| crystal | case | method | remark | reaction energy for initial slab + free projectile → relaxed slab + outgoing species at rest [eV] |
|---|---|---|---|---|
| initially clean Si(100)-p(2×2) buckled-dimer surface with Cl at a coverage of 10.2 × 10¹⁴ cm⁻² | one impact of a neutral 15 eV Ar atom, incident along the normal, aimed at a point 0.1 Å from the highest atom, which is Cl, on a line that passes 0.10 Å from Cl 1.0 Å above the top and 1.68 Å from Si at the top, slab at 0 K | PBEsol on r²SCAN geometries | not checked against measurements; one trajectory, not a mean | 3.37 |